gas-phase reaction VO(OiPr)3 → V(OiPr)3 + O; a collision-limit estimate on PBE0-D3(BJ) (remark: not checked against measurements; the functionals disagree widely); log10 of an upper bound on the high-pressure rate constant in s⁻¹ at 200 °C: -43.6; log10 of an upper bound on the high-pressure rate constant in s⁻¹ at 300 °C: -32.5; log10 of an upper bound on the high-pressure rate constant in s⁻¹ at 400 °C: -24.8
gas-phase reaction HfH3 → HfH2 + H; a collision-limit estimate on ωB97M-V//PBE0-D3(BJ) (remark: not checked against measurements; spin-contaminated); log10 of an upper bound on the high-pressure rate constant in s⁻¹ at 200 °C: -18.4; log10 of an upper bound on the high-pressure rate constant in s⁻¹ at 300 °C: -12.4; log10 of an upper bound on the high-pressure rate constant in s⁻¹ at 400 °C: -8.2